{"formula": "amorphous indium zinc oxide with an atomic In:Zn ratio of 1:1", "case": "O atom (bonded to 3 In and 1 Zn; to 3 In without the defect; 3.61 Å from the defect) at interstitial H (charge -1; as a hydroxyl; nearest metals Zn at 2.6 Å, Zn at 2.6 Å, In at 2.7 Å, In at 2.7 Å and Zn at 3.0 Å)", "xc": "r²SCAN", "remark": "not checked against measurements; a learned potential made the glass; it may ionize in a larger cell; metals trap two of the electrons, and in HSE06 such forms are almost never as stable as charge +1; includes a lasting rearrangement of the glass; without the cell's charged background, about 0.2 eV higher per unit of positive charge; with the core hole its sign may differ", "initial-state ΔBE(O 1s) vs. the O mean in the defect-free film [eV]": -0.02, "defect-induced initial-state shift in the O 1s binding energy of the same atom [eV]": 0.11}
{"formula": "amorphous indium gallium oxide with an atomic In:Ga ratio of 1:5", "case": "O atom (bonded to 4 Ga; 3.13 Å from the defect) at an O vacancy holding two H (charge +2; as one H on metal and a hydroxyl; the missing O was bonded to 3 Ga; nearest metals Ga at 1.9 Å, Ga at 1.9 Å, Ga at 3.1 Å, Ga at 3.8 Å and Ga at 3.9 Å)", "xc": "r²SCAN", "remark": "not checked against measurements; a learned potential made the glass; without the cell's charged background, about 0.2 eV higher per unit of positive charge; with the core hole its sign may differ", "initial-state ΔBE(O 1s) vs. the O mean in the defect-free film [eV]": 0.33, "defect-induced initial-state shift in the O 1s binding energy of the same atom [eV]": 0.39}
{"formula": "amorphous gallium zinc oxide with an atomic Ga:Zn ratio of 1:2", "case": "O atom (bonded to 2 Ga and 1 Zn; 3.83 Å from the defect) at interstitial H (charge -1; as a hydroxyl; nearest metals Zn at 2.3 Å, Zn at 2.4 Å, Zn at 2.6 Å, Zn at 2.7 Å and Ga at 3.0 Å)", "xc": "r²SCAN", "remark": "not checked against measurements; a learned potential made the glass; metals trap two of the electrons, and in HSE06 such forms are almost never as stable as charge +1; includes a lasting rearrangement of the glass; without the cell's charged background, about 0.2 eV higher per unit of positive charge; with the core hole its sign may differ", "initial-state ΔBE(O 1s) vs. the O mean in the defect-free film [eV]": -0.19, "defect-induced initial-state shift in the O 1s binding energy of the same atom [eV]": 0.01}
{"formula": "amorphous In-Ga-Zn oxide (In:Ga:Zn = 2:3:1)", "case": "O atom (bonded to 2 In, 1 Ga and 1 Zn; 3.45 Å from the defect) at interstitial H (charge -1; as H on metal; nearest metals In at 1.8 Å, In at 2.1 Å, Ga at 2.7 Å, Ga at 2.8 Å and In at 3.2 Å)", "xc": "r²SCAN", "remark": "not checked against measurements; a learned potential made the glass; the structure isn't a minimum in HSE06; usually not the lowest form at this charge; includes a lasting rearrangement of the glass; without the cell's charged background, about 0.2 eV higher per unit of positive charge; with the core hole its sign may differ", "initial-state ΔBE(O 1s) vs. the O mean in the defect-free film [eV]": 0.04, "defect-induced initial-state shift in the O 1s binding energy of the same atom [eV]": 0.14}
{"formula": "amorphous indium gallium oxide with an atomic In:Ga ratio of 1:1", "case": "O atom (bonded to 3 In; 3.95 Å from the defect) at interstitial H (charge +1; as a hydroxyl; nearest metals Ga at 2.4 Å, In at 2.6 Å, In at 2.6 Å, In at 2.7 Å and In at 2.9 Å)", "xc": "r²SCAN", "remark": "not checked against measurements; a learned potential made the glass; without the cell's charged background, about 0.2 eV higher per unit of positive charge; with the core hole its sign may differ", "initial-state ΔBE(O 1s) vs. the O mean in the defect-free film [eV]": -0.02, "defect-induced initial-state shift in the O 1s binding energy of the same atom [eV]": 0.25}
{"formula": "amorphous gallium zinc oxide with an atomic Ga:Zn ratio of 1:1", "case": "O atom (bonded to 3 Ga and 1 Zn; 2.46 Å from the defect) at an O vacancy holding one H (charge -1; as H on metal; the missing O was bonded to 1 Ga and 3 Zn; nearest metals Zn at 1.7 Å, Zn at 1.9 Å, Ga at 2.2 Å, Zn at 2.6 Å and Ga at 3.2 Å)", "xc": "r²SCAN", "remark": "not checked against measurements; a learned potential made the glass; metals trap two of the electrons; without the cell's charged background, about 0.2 eV higher per unit of positive charge; with the core hole its sign may differ", "initial-state ΔBE(O 1s) vs. the O mean in the defect-free film [eV]": -0.05, "defect-induced initial-state shift in the O 1s binding energy of the same atom [eV]": -0.17}
{"formula": "amorphous In-Ga-Zn oxide (In:Ga:Zn = 10:1:1)", "case": "O atom (bonded to 3 In; 2.84 Å from the defect) at an O vacancy (charge +2; the missing O was bonded to 4 In; nearest metals In at 2.1 Å, In at 2.4 Å, In at 2.4 Å, In at 2.7 Å and In at 3.6 Å)", "xc": "r²SCAN", "remark": "not checked against measurements; a learned potential made the glass; without the cell's charged background, about 0.2 eV higher per unit of positive charge; with the core hole its sign may differ", "initial-state ΔBE(O 1s) vs. the O mean in the defect-free film [eV]": -0.53, "defect-induced initial-state shift in the O 1s binding energy of the same atom [eV]": 0.13}
{"formula": "amorphous In-Ga-Zn-O (In:Ga:Zn = 1:3:6)", "case": "O atom (bonded to 1 Ga and 2 Zn; 3.31 Å from the defect) at interstitial H (charge -1; as a hydroxyl; nearest metals Zn at 2.4 Å, Ga at 2.4 Å, Zn at 2.5 Å, Zn at 2.6 Å and Ga at 2.6 Å)", "xc": "r²SCAN", "remark": "not checked against measurements; a learned potential made the glass; metals trap two of the electrons, and in HSE06 such forms are almost never as stable as charge +1; includes a lasting rearrangement of the glass; without the cell's charged background, about 0.2 eV higher per unit of positive charge; with the core hole its sign may differ", "initial-state ΔBE(O 1s) vs. the O mean in the defect-free film [eV]": -0.02, "defect-induced initial-state shift in the O 1s binding energy of the same atom [eV]": 0.23}
{"formula": "amorphous gallium zinc oxide with an atomic Ga:Zn ratio of 5:1", "case": "O atom (bonded to 3 Ga; 3.92 Å from the defect) at interstitial H (charge +1; as a hydroxyl; nearest metals Ga at 2.3 Å, Ga at 2.4 Å, Ga at 2.7 Å, Ga at 2.9 Å and Ga at 3.0 Å)", "xc": "r²SCAN", "remark": "not checked against measurements; a learned potential made the glass; without the cell's charged background, about 0.2 eV higher per unit of positive charge; with the core hole its sign may differ", "initial-state ΔBE(O 1s) vs. the O mean in the defect-free film [eV]": -0.11, "defect-induced initial-state shift in the O 1s binding energy of the same atom [eV]": 0.03}
{"formula": "Ga2O3 in the amorphous state", "case": "O atom (bonded to 3 Ga; 3.26 Å from the defect) at interstitial H (charge -1; as a hydroxyl; nearest metals Ga at 2.4 Å, Ga at 2.4 Å, Ga at 2.6 Å, Ga at 2.6 Å and Ga at 2.6 Å)", "xc": "r²SCAN", "remark": "not checked against measurements; a learned potential made the glass; metals trap two of the electrons; includes a lasting rearrangement of the glass; without the cell's charged background, about 0.2 eV higher per unit of positive charge; with the core hole its sign may differ", "initial-state ΔBE(O 1s) vs. the O mean in the defect-free film [eV]": 0.15, "defect-induced initial-state shift in the O 1s binding energy of the same atom [eV]": 0.02}
{"formula": "amorphous In-Ga-Zn-O (In:Ga:Zn = 1:4:1)", "case": "O atom (bonded to 3 Ga; 3.32 Å from the defect) at an O vacancy holding two H (charge +2; as one H on metal and a hydroxyl; the missing O was bonded to 3 Ga and 1 Zn; nearest metals Ga at 1.8 Å, Ga at 2.0 Å, Ga at 2.4 Å, Zn at 2.7 Å and Ga at 3.5 Å)", "xc": "r²SCAN", "remark": "not checked against measurements; a learned potential made the glass; without the cell's charged background, about 0.2 eV higher per unit of positive charge; with the core hole its sign may differ", "initial-state ΔBE(O 1s) vs. the O mean in the defect-free film [eV]": 0.56, "defect-induced initial-state shift in the O 1s binding energy of the same atom [eV]": 0.27}
{"formula": "amorphous indium zinc oxide with an atomic In:Zn ratio of 2:1", "case": "O atom (bonded to 3 In and 1 Zn; 2.58 Å from the defect) at interstitial H (charge -1; as a hydroxyl; nearest metals Zn at 2.5 Å, Zn at 2.6 Å, In at 2.7 Å, In at 2.8 Å and In at 2.9 Å)", "xc": "r²SCAN", "remark": "not checked against measurements; a learned potential made the glass; metals trap two of the electrons, and in HSE06 such forms are almost never as stable as charge +1; includes a lasting rearrangement of the glass; without the cell's charged background, about 0.2 eV higher per unit of positive charge; with the core hole its sign may differ", "initial-state ΔBE(O 1s) vs. the O mean in the defect-free film [eV]": -0.62, "defect-induced initial-state shift in the O 1s binding energy of the same atom [eV]": -0.23}